First-principles data

Crystal; Symmetry; Method; Remark; Result
Mn2BiS; R-3m; DFT-PBEsol; -; "elastic constant C12 46.11 GPa; elastic constant C13 44.25 GPa; elastic constant C33 109.8 GPa; elastic constant C44 56.01 GPa; largest spin moment on one atom 3.216 μB; Poisson's ratio (Hill average) 0.266"
PdPtCo2; P4/mmm; DFT-PBEsol; -; "elastic constant C12 193.8 GPa; elastic constant C13 178.8 GPa; elastic constant C33 325.8 GPa; elastic constant C44 146.2 GPa; largest spin moment on one atom 1.887 μB; Poisson's ratio (Hill average) 0.290"
MnPtNi2; P4/mmm; DFT-PBEsol; -; "elastic constant C12 181.6 GPa; elastic constant C13 165.7 GPa; elastic constant C33 307.1 GPa; elastic constant C44 143.9 GPa; largest spin moment on one atom 3.297 μB; Poisson's ratio (Hill average) 0.290"
FeIrCu2; P4mm; DFT-PBEsol; not the ground state; "elastic constant C12 70.99 GPa; elastic constant C13 131.8 GPa; elastic constant C33 212.4 GPa; elastic constant C44 142.0 GPa; largest spin moment on one atom 0.723 μB; Poisson's ratio (Hill average) 0.238"
TiHf2Sb; P4/mmm; DFT-PBEsol; -; "elastic constant C12 118.8 GPa; elastic constant C13 78.32 GPa; elastic constant C33 215.8 GPa; elastic constant C44 68.22 GPa; largest spin moment on one atom 0.091 μB; Drude plasma energy (mean over directions) 3.458 eV"
NbIrCoAl; F-43m; DFT-PBEsol; -; "elastic constant C12 196.9 GPa; elastic constant C44 119.6 GPa; largest spin moment on one atom 1.503 μB; Poisson's ratio (Hill average) 0.339; longitudinal speed of sound in a polycrystal 5.560 km/s; transverse speed of sound in a polycrystal 2.743 km/s"
FeCrSe2; P-4m2; rVV10; not the ground state; "elastic constant C12 63.45 GPa; elastic constant C13 18.11 GPa; elastic constant C33 44.21 GPa; elastic constant C44 13.00 GPa; largest spin moment on one atom 1.733 μB; Poisson's ratio (Hill average) 0.268"
PtCrS2; R-3m; DFT-PBEsol; -; "elastic constant C12 65.33 GPa; elastic constant C13 118.8 GPa; elastic constant C33 576.6 GPa; elastic constant C44 63.62 GPa; largest spin moment on one atom 0.567 μB; Poisson's ratio (Hill average) 0.288"
EuIrCuZn; R3m; DFT (r2SCAN); -; "elastic constant C12 77.17 GPa; elastic constant C13 24.82 GPa; elastic constant C33 100.2 GPa; elastic constant C44 17.70 GPa; largest spin moment on one atom 6.760 μB; Poisson's ratio (Hill average) 0.305"
Sr2CoCu; R3m; DFT-PBEsol; -; "elastic constant C12 24.27 GPa; elastic constant C13 8.74 GPa; elastic constant C33 34.68 GPa; elastic constant C44 4.79 GPa; largest spin moment on one atom 0.362 μB; Poisson's ratio (Hill average) 0.302"
InFeMn2; P4/mmm; DFT-PBEsol; -; "elastic constant C12 49.59 GPa; elastic constant C13 106.0 GPa; elastic constant C33 138.3 GPa; elastic constant C44 133.0 GPa; largest spin moment on one atom 2.594 μB; Poisson's ratio (Hill average) 0.269"
Ni2CoCr; P4/mmm; DFT-PBEsol; doubtful; "elastic constant C12 157.8 GPa; elastic constant C13 179.3 GPa; elastic constant C33 361.8 GPa; elastic constant C44 181.7 GPa; largest spin moment on one atom 1.754 μB; Poisson's ratio (Hill average) 0.260"
GaFeMn2; P4/mmm; DFT-PBEsol; -; "elastic constant C12 92.27 GPa; elastic constant C13 174.8 GPa; elastic constant C33 206.1 GPa; elastic constant C44 174.0 GPa; largest spin moment on one atom 1.908 μB; Poisson's ratio (Hill average) 0.313"
GaCoPdSc; F-43m; DFT-PBEsol; not the ground state; "elastic constant C12 134.0 GPa; elastic constant C44 73.83 GPa; largest spin moment on one atom 0.755 μB; Drude plasma energy (mean over directions) 4.496 eV; resistivity times mean free path, ρλ (mean over directions) 11.71 10⁻¹⁶ Ω m²; Poisson's ratio (Hill average) 0.367"
AlRhNi2; P4/mmm; DFT-PBEsol; -; "elastic constant C12 205.7 GPa; elastic constant C13 169.0 GPa; elastic constant C33 292.5 GPa; elastic constant C44 132.8 GPa; largest spin moment on one atom 0.243 μB; Poisson's ratio (Hill average) 0.321"
PtMn2Ge; P4/mmm; DFT-PBEsol; -; "elastic constant C12 151.6 GPa; elastic constant C13 134.8 GPa; elastic constant C33 299.7 GPa; elastic constant C44 95.96 GPa; largest spin moment on one atom 2.498 μB; Poisson's ratio (Hill average) 0.305"
FeZnSe2; P-4m2; rVV10; not the ground state; "elastic constant C12 11.80 GPa; elastic constant C13 16.04 GPa; elastic constant C33 28.30 GPa; elastic constant C44 12.70 GPa; largest spin moment on one atom 3.263 μB; Poisson's ratio (Hill average) 0.273"
Ni2RhSc; P4/mmm; DFT-PBEsol; -; "elastic constant C12 150.1 GPa; elastic constant C13 142.1 GPa; elastic constant C33 239.8 GPa; elastic constant C44 113.6 GPa; largest spin moment on one atom 0.309 μB; Poisson's ratio (Hill average) 0.305"
InCoPtSc; F-43m; GAM; -; "elastic constant C12 86.68 GPa; elastic constant C44 93.85 GPa; largest spin moment on one atom 1.365 μB; Poisson's ratio (Hill average) 0.253; longitudinal speed of sound in a polycrystal 4.509 km/s; transverse speed of sound in a polycrystal 2.592 km/s"
AlCuCo2; I4/mmm; DFT-PBEsol; -; "elastic constant C12 154.5 GPa; elastic constant C13 170.5 GPa; elastic constant C33 185.5 GPa; elastic constant C44 129.4 GPa; largest spin moment on one atom 1.002 μB; Poisson's ratio (Hill average) 0.347"
RbVSe2; I-4m2; DFT (r2SCAN); -; "elastic constant C12 14.34 GPa; elastic constant C13 22.97 GPa; elastic constant C33 48.99 GPa; elastic constant C44 17.01 GPa; largest spin moment on one atom 2.007 μB; Poisson's ratio (Hill average) 0.294"
CuAu2Fe; P4/mmm; DFT-PBEsol; -; "elastic constant C12 153.5 GPa; elastic constant C13 162.7 GPa; elastic constant C33 190.7 GPa; elastic constant C44 85.53 GPa; largest spin moment on one atom 2.898 μB; Poisson's ratio (Hill average) 0.387"
NiMnSe2; P-4m2; rVV10; -; "elastic constant C12 36.48 GPa; elastic constant C13 32.95 GPa; elastic constant C33 50.23 GPa; elastic constant C44 11.60 GPa; largest spin moment on one atom 0.732 μB; Poisson's ratio (Hill average) 0.294"
AuRh2Co; I-4m2; DFT-PBEsol; -; "elastic constant C12 198.6 GPa; elastic constant C13 174.8 GPa; elastic constant C33 307.7 GPa; elastic constant C44 128.5 GPa; largest spin moment on one atom 1.882 μB; Poisson's ratio (Hill average) 0.313"
PdPtFeV; I-4m2; DFT-PBEsol; doubtful; "elastic constant C12 207.0 GPa; elastic constant C13 166.8 GPa; elastic constant C33 304.8 GPa; elastic constant C44 141.7 GPa; largest spin moment on one atom 2.486 μB; Poisson's ratio (Hill average) 0.308"
Co2FeSb; I4/mmm; DFT-PBEsol; -; "elastic constant C12 111.3 GPa; elastic constant C13 169.4 GPa; elastic constant C33 253.3 GPa; elastic constant C44 78.92 GPa; largest spin moment on one atom 2.713 μB; Poisson's ratio (Hill average) 0.348"
VPd2Pt; P4/mmm; DFT-PBEsol; -; "elastic constant C12 192.9 GPa; elastic constant C13 181.7 GPa; elastic constant C33 331.6 GPa; elastic constant C44 141.1 GPa; largest spin moment on one atom 1.324 μB; Poisson's ratio (Hill average) 0.302"
FeCo2Pb; Fm-3m; DFT-PBEsol; -; "elastic constant C12 149.6 GPa; elastic constant C44 53.93 GPa; largest spin moment on one atom 2.965 μB; Poisson's ratio (Hill average) 0.401; longitudinal speed of sound in a polycrystal 4.212 km/s; transverse speed of sound in a polycrystal 1.711 km/s"
MnInAl2; I4/mmm; DFT-PBEsol; -; "elastic constant C12 99.86 GPa; elastic constant C13 54.77 GPa; elastic constant C33 188.2 GPa; elastic constant C44 27.45 GPa; largest spin moment on one atom 2.156 μB; Poisson's ratio (Hill average) 0.332"
RuMnHf2; Fm-3m; DFT-PBEsol; -; "elastic constant C12 113.5 GPa; elastic constant C44 67.46 GPa; largest spin moment on one atom 0.474 μB; Poisson's ratio (Hill average) 0.308; longitudinal speed of sound in a polycrystal 4.773 km/s; transverse speed of sound in a polycrystal 2.513 km/s"
PdPt2Ni; P4/mmm; DFT-PBEsol; -; "elastic constant C12 151.6 GPa; elastic constant C13 200.4 GPa; elastic constant C33 303.1 GPa; elastic constant C44 112.9 GPa; largest spin moment on one atom 0.824 μB; Poisson's ratio (Hill average) 0.338"
FeW3; Fm-3m; DFT-PBEsol; not the ground state; "elastic constant C12 224.9 GPa; elastic constant C44 139.2 GPa; largest spin moment on one atom 1.861 μB; Poisson's ratio (Hill average) 0.319; longitudinal speed of sound in a polycrystal 5.063 km/s; transverse speed of sound in a polycrystal 2.611 km/s"